Computed values

kotulskite (palladium monotelluride)
functional: HSE06
D(E) averaged from about 0.4 eV below to about 0.4 eV above E_F: 0.408 states/eV per atom

Zr4PdAu (P4/mmm)
functional: r2SCAN
a-axis lattice constant: 3.317 angstrom
lattice parameter c: 11.22 angstrom